DFT results

[HSE06] Si•(O₂Si) dangling bond near the Si(001)/SiO2 boundary in interface model 2, 0.9 Å into the amorphous SiO2 from interface 1, total charge 0, reaction: Si-H + HCl → Si-Cl + H2 (remark: one path at one site in one model; not checked against measurements): initial-state energy EIS referenced to the isolated neutral passivated dangling bond and HCl(g) = 0.11 eV, energy at the top of the reaction barrier, taking the isolated uncharged passivated site plus HCl in vacuum as zero = 1.65 eV, EFS relative to isolated neutral passivated site + HCl(g) = 0.22 eV, reaction energy for infinitely separated reactants and products = -0.54 eV